Simulation summary

Crystal; Symmetry; System; Method; Remark; Result; observed
GaTi2C MAX phase; -; -; DFT (PBEsol); -; "cell parameter a 3.045 Å; unit-cell parameter c 13.29 Å; density 5.521 g/cm^3; mean nearest-neighbour (NN) spacing 2.271 Å"; a = 3.07, c = 13.52 Å (MAX phase)
orthorhombic Ti2ZrBa3O9; No. 25; -; rev-vdW-DF2; -; conduction-band effective mass 0.70 m_0; -
rhombohedral ordered Ta0.5Nb0.5B; No. 166; -; DFT (PBEsol); -; mean atomic volume 12.0 Å³ per atom; -
monoclinic ordered In0.5Ga0.5P0.25Sb0.25As0.5; No. 5; -; PBE+D3; -; mean atomic volume 26.8 Å³ per atom; -
monoclinic LuY3O6; No. 8; -; MACE-MPA-0 (machine-learned potential); -; mean atomic volume 13.6 Å³ per atom; -
graphite (C); No. 194; -; GFN1-xTB (tight binding); doubtful: differences from other cells or methods may come from unequal k-meshes, smearings or other settings; min. optical phonon freq. at Γ (imag. as negative) -28.00 cm-1; -
tetragonal SnRu2SrO6; No. 123; pressurized to 8 GPa; DFT-LDA; -; "cell parameter a 3.834 Å; unit-cell parameter c 7.624 Å; density 7.476 g/cm^3; mean nearest-neighbour (NN) spacing 2.066 Å; average nearest-neighbor distance at the 12-coordinate Sr site 2.723 Å"; -
rhombohedral ordered In0.5Al1.5O3; No. 146; -; DFT (PBEsol); -; "min. optical phonon freq. at Γ (imag. as negative) 175.9 cm-1; mean clamped-ion dielectric constant 3.701; zero-frequency electronic refractive index (directional average) 1.924; birefringence (ne − no) -0.027"; -
FeNiP2Br2; Pm; -; PET-MAD-S 1.6 (machine-learned potential); -; mean atomic volume 17.3 Å³ per atom; -
monoclinic ordered MgS0.25Se0.5Te0.25; No. 8; -; PET-OMAD-S (machine-learned potential); -; mean atomic volume 26.8 Å³ per atom; -
cubic MoSe3; No. 221; -; DFT (PBE); -; "DOS(EF) 0.850 states/eV per atom; average vF 5.429 10⁵ m/s"; -
tetragonal CoFeLa2Si2; No. 115; biaxially strained by -1% in the (100) plane; r2SCAN meta-GGA; -; density of states N(E) averaged over approximately EF ± 0.2 eV 0.488 states/eV per atom; -
tetragonal BiCa4As; No. 107; pressurized to 2 GPa; PET-OMAD-S (machine-learned potential); without LO-TO splitting; ω_max(Γ) 237 cm-1; -
monoclinic ordered Ga0.75Al0.25N; No. 8; uniaxial strain ε = -3% along [001]; DFT (PBEsol); -; "mh* (harmonic average over directions) 0.528 m_0; E(ε) − E(0) 9.367 meV/atom; tension-positive uniaxial stress -8.781 GPa"; -
orthorhombic Ga2Cr3Nb3; No. 25; -; DFT (PBE); -; "density of states N(E) averaged over approximately EF ± 0.2 eV 0.893 states/eV per atom; spin polarization around the Fermi energy -8.49 %"; -
rhombohedral AlGa2N3; No. 146; -; r2SCAN meta-GGA; -; mh* (harmonic average over directions) 0.542 m_0; -